Computed values

- zirconium manganese telluride (Zr6MnTe2) (P-62m), +3% (10-10) biaxial strain: DFT (LDA) total magnetic moment per atom 0.2 Bohr magnetons per atom
- ZrTiO4 (Pmmn): DFT-r2SCAN (remark: doubtful) mh* (harmonic average over directions) 1.225 m0